First-principles data

B₂GaP₃ [#8], neutral boron-site vacancy (site 4 of 4), 24-atom cell, from the pure elements | SOGGA (remark: doubtful: the cell, or its vacuum, may be too small for this result) | defect formation enthalpy ΔHf 2.05 eV
MgZn2SSe2 [Cm], Te substituting for Se (site 3 of 4), 1 in 8 | DFT-r2SCAN | cell parameter a 20.89 angstrom | b-axis length 4.039 angstrom | unit-cell edge length c 6.994 angstrom | ⟨dNN⟩ (dopant site, 4-fold coordination) 2.594 angstrom | relative variation of the volume per atom 2.082 %
FePRe (010) [#62], 3.7 Å film | DFT-r2SCAN | magnetization M 1.12 μB per atom
ZnPo [F-43m], neutral Po-on-Zn antisite, 32-atom cell, Po-rich | BEEF-vdW (remark: doubtful: it includes the strain energy of another functional's geometry) | defect formation enthalpy ΔHf 1.98 eV
Pd3Bi2MnO8 [P-1], Pb substituting for Bi, 1 in 4 | DFT-r2SCAN | cell parameter a 5.574 angstrom | b-axis length 5.903 angstrom | unit-cell edge length c 6.534 angstrom | ⟨dNN⟩ (dopant site, 7-fold coordination) 2.572 angstrom | relative variation of the volume per atom -0.113 %
F₅KMnRb [#47] | DFT-PBEsol | magnetization M 0.50 μB per atom
Ag₃Cs₄LiTe₈Ti₂ [#5] | PET-MAD-S 1.6 (machine-learned potential) | polycrystalline shear wave velocity 1.356 km s⁻¹ | Debye temperature from elastic constants 136.0 K
α-tin [#227], substitutional cobalt, 1 in 32 | AM05 (remark: doubtful: it includes the strain energy of another functional's geometry) | substitution energy 2.07 eV
Ba₃CaIr₂O₉ [#164] | DFT-HSE06 | electronic density of states near the Fermi level (within about 0.4 eV) 0.134 states/eV per atom | spin polarization P close to the Fermi level -99.97 % | largest atomic spin magnetic moment 0.990 Bohr magnetons
Hf₂O₂TiZr [#12] | vdW-DF3-opt2 | calculated band gap Eg 0.00 eV
Au₂Pb₂Sn₂Sr₃ [#8] | DFT-PBEsol | ΔHf -0.59 eV atom⁻¹
HgLi₂SnTe₄ [#121], cadmium-on-mercury substitution, 1 in 4 | DFT (LDA) (remark: doubtful: it includes the strain energy of another functional's geometry) | substitution energy -0.17 eV
Cl₂Cs₂F₂Pb (100) [#139], 12.2 Å film | DFT (LDA) (remark: doubtful: it includes the strain energy of another functional's geometry) | E_surf 0.30 J/m²
YAlCO [P63mc] | r2SCAN+D3(BJ) | volume 13.3 Å³/atom
Hf3Zr2SSe9 [Cm] | PET-OMat-S+D3(BJ) (machine-learned potential) | ΔHf -1.38 eV atom⁻¹
Li₄Nb₅O₃₂Ta₇ [#1] | DFT-PBEsol (remark: doubtful) | harmonic mean of the directional hole effective masses 2.198 mₑ
RuRh2Co2Al5 [Cm], (010) surface, 4.1 Å film | DFT-r2SCAN | electronic density of states near the Fermi level (within about 0.2 eV) 0.470 states/eV per atom | spin polarization P close to the Fermi level 5.01 % | largest atomic spin magnetic moment 1.673 Bohr magnetons
S₆SeTeW₄ [#6] | MACE-MPA-0+D3(BJ) (machine-learned potential) | bulk modulus K 66 GPa
PRbZn (11-20) [#194], 6.1 Å film | HISS | ionization potential (IP) 4.24 eV
orthorhombic perovskite scandium aluminate, tin-on-scandium substitution, 1 in 8 | DFT-r2SCAN | substitution energy 7.41 eV
CoFe₇ [#225] | DFT-HSE06 | magnetization M 2.66 μB per atom
CuPt₃Sc₂Si₄ [#115], neutral interstitial silicon, 40-atom cell, from the pure elements | r2SCAN+SOC | defect formation enthalpy ΔHf 2.48 eV
GeMnSc [#129] | DFT-HSE06 (remark: doubtful: it includes the strain energy of another functional's geometry) | ΔHf -0.47 eV atom⁻¹
molybdenum ditelluride (MoTe₂) [#187] | GLLB-SC (remark: doubtful) | average electron effective mass 0.80 mₑ
Ag₃SiTe₄ [#31] | DFT-HSE06 | electronic density of states near the Fermi level (within about 0.4 eV) 0.452 states/eV per atom
MgTe₄Y₂ (010) [#12], 8.5 Å film | DFT-HSE06 | E_surf 0.44 J/m²
O₆ThTiZr [#8] | DFT-r2SCAN | ΔHf -3.71 eV atom⁻¹
LiNaS₄Ta₂ (11-20) [#164], 8.3 Å film | SevenNet-0 (machine-learned potential) | E_surf 0.91 J/m²
CoNi₃Si₄ (110) [#26], 8.5 Å film | DFT-PBEsol | electronic density of states near the Fermi level (within about 0.2 eV) 0.444 states/eV per atom
GeRhSi₂Sr [#107], neutral germanium-site vacancy, 25-atom cell, from the pure elements | DFT-HSE06 (remark: doubtful: it includes the strain energy of another functional's geometry) | defect formation enthalpy ΔHf 1.54 eV
Ge₃LaRu (100) [#107], 8.8 Å film | DFT-r2SCAN | electronic density of states near the Fermi level (within about 0.2 eV) 0.465 states/eV per atom
TcF2Cl2 [Cmmm], neutral Cl vacancy, 30-atom cell | r2SCAN+SOC | electronic density of states near the Fermi level (within about 0.4 eV) 0.745 states/eV per atom